DFT results

With DFT-PBEsol, we obtain for a 2D slab of Ta3NbS8 (strained +1% along both in-plane axes) an average nearest-neighbor distance of 2.464 Å, an out-of-plane distance between the outermost atoms of 3.114 Å, a min. S–1NN distance of 2.458 Å and a first-shell S bond distance (max.) of 2.485 Å.
With DFT (LDA), we obtain for WMo3N4 (space group P3m1) (biaxially strained by +1.6% in the (0001) plane, cell otherwise fixed) an average nearest-neighbor distance of 2.152 Å, a min. W–1NN distance of 2.125 Å and a first-shell W bond distance (max.) of 2.199 Å.
Calculations on Ga3AlAs4 (space group Cm) (-4.5% biaxial strain in the (010) plane, other dimensions held) with DFT (LDA) yield an average nearest-neighbor distance of 2.358 Å, a min. Ga–1NN distance of 2.360 Å and a first-shell Ga bond distance (max.) of 2.378 Å.
Calculations on MoVS2Se2 (space group P3m1) (biaxially strained by +3% in the (0001) plane, cell otherwise fixed) with PBE+D3(BJ) yield an average nearest-neighbor distance of 2.441 Å, a min. S–1NN distance of 2.368 Å and a first-shell S bond distance (max.) of 2.426 Å.
Calculations on In2GeHfO7 (space group Cm) (biaxially strained by +3% in the (001) plane, cell otherwise fixed) with DFT-PBEsol yield an average nearest-neighbor distance of 1.913 Å, a min. Ge–1NN distance of 1.753 Å and a first-shell Ge bond distance (max.) of 1.818 Å.
With DFT-PBE, we obtain for Ta2SiGe3 (space group Amm2) (using the W2SiGe3 cell parameters) an average nearest-neighbor distance of 2.698 Å and an average nearest-neighbor distance at the 10-coordinate Ta site of 2.714 Å.
Calculations on CsPbCl3 (cesium lead trichloride) (space group R3m) (biaxially strained by +1% in the (0001) plane, cell otherwise fixed) with DFT-PBEsol yield an average nearest-neighbor distance of 3.044 Å, a min. Cs–1NN distance of 3.922 Å and a first-shell Cs bond distance (max.) of 4.044 Å.
Calculations on Sn2SSe (space group P4/mmm) (using the Ge2SSe cell parameters) with DFT (LDA) yield an average nearest-neighbor distance of 2.709 Å and an average nearest-neighbor distance at the 6-coordinate Sn site of 2.709 Å.
Calculations on a 2D slab of WVSe2Te2 (using the WMoSe2Te2 cell parameters) with DFT-PBEsol yield an average nearest-neighbor distance of 2.571 Å, an out-of-plane distance between the outermost atoms of 3.864 Å and an average nearest-neighbor distance at the 8-coordinate V site of 2.655 Å.
Calculations on Y2GaAl3N6 (space group Cm) (using the In2GaAl3N6 cell parameters) with DFT-PBEsol yield an average nearest-neighbor distance of 1.931 Å and an average nearest-neighbor distance at the 4-coordinate Y site of 2.208 Å.
Calculations on Cu2BrI (space group P3m1) (using the Cu2ClI cell parameters) with DFT-PBEsol yield an average nearest-neighbor distance of 2.405 Å and an average nearest-neighbor distance at the 4-coordinate Br site of 2.397 Å.
With DFT-PBE, we obtain for Hf2GeSiO8 (space group I-4) (biaxially strained by +2% in the (100) plane, cell otherwise fixed) an average nearest-neighbor distance of 1.812 Å, a min. O–1NN distance of 1.687 Å and a first-shell O bond distance (max.) of 1.805 Å.
With DFT-PBEsol, we obtain for a 2D slab of CoNi2Cl6 an average nearest-neighbor distance of 2.362 Å, an out-of-plane distance between the outermost atoms of 2.632 Å, an a-axis lattice constant of 3.410 Å, a length of lattice vector b of 17.94 Å and an average nearest-neighbor distance at the 6-coordinate Co site of 2.388 Å.
Calculations on IrPtSi2 (space group Pmn21) (+1% uniaxial strain along [100], other dimensions held) with DFT-r2SCAN yield an average nearest-neighbor distance of 2.403 Å, a min. Pt–1NN distance of 2.402 Å and a first-shell Pt bond distance (max.) of 3.023 Å.
With rev-vdW-DF2, we obtain for Mg2Sb2O5 (space group P-3m1) (using the Mn2Sb2O5 cell parameters) an average nearest-neighbor distance of 2.210 Å and an average nearest-neighbor distance at the 6-coordinate Mg site of 2.240 Å.
With DFT-PBEsol, we obtain for NbV3O8 (space group Cmmm) (+2.25% shear strain between [001] and [010]) an average nearest-neighbor distance of 1.930 Å, a min. V–1NN distance of 1.900 Å and a first-shell V bond distance (max.) of 1.968 Å.
With DFT (LDA), we obtain for Cd2SSe (space group Pmn21) (+3.6% shear deformation between [100] and [010]) an average nearest-neighbor distance of 2.513 Å, a min. Se–1NN distance of 2.576 Å and a first-shell Se bond distance (max.) of 2.599 Å.
Calculations on PbSi3C (space group C2/m) (using the SnSi3C cell parameters) with DFT-PBE yield an average nearest-neighbor distance of 2.096 Å and an average nearest-neighbor distance at the 4-coordinate Pb site of 2.918 Å.
With DFT-PBEsol, we obtain for VOS (space group Pmn21) (using the TaOS cell parameters) an average nearest-neighbor distance of 1.961 Å and an average nearest-neighbor distance at the 6-coordinate V site of 2.256 Å.
Calculations on Fe2Pt3Ni3 (space group P4mm) (+2% strain along the [001] axis, no transverse cell relaxation) with DFT-PBEsol yield an average nearest-neighbor distance of 2.546 Å, a min. Fe–1NN distance of 2.482 Å and a first-shell Fe bond distance (max.) of 2.772 Å.
Calculations on Ba2TiTaO6 (space group P4/mmm) (+2.4% strain along the [001] axis, no transverse cell relaxation) with DFT-r2SCAN yield an average nearest-neighbor distance of 2.186 Å, a min. O–1NN distance of 2.026 Å and a first-shell O bond distance (max.) of 2.129 Å.
With DFT-PBE, we obtain for a 2D slab of Nb2MoS5Se an average nearest-neighbor distance of 2.459 Å, an out-of-plane distance between the outermost atoms of 3.328 Å, an a-axis lattice constant of 3.312 Å, a length of lattice vector b of 17.23 Å and an average nearest-neighbor distance at the 6-coordinate Nb site of 2.492 Å.
With DFT-PBE, we obtain for Sc2InAlN4 (space group C2/m) (+4.5% shear strain between [100] and [010]) an average nearest-neighbor distance of 2.143 Å, a min. Sc–1NN distance of 2.155 Å and a first-shell Sc bond distance (max.) of 2.333 Å.
Calculations on Ta3CrO8 (space group Immm) (on the lattice of V3CrO8) with DFT-PBE yield an average nearest-neighbor distance of 1.884 Å and an average nearest-neighbor distance at the 6-coordinate Ta site of 1.960 Å.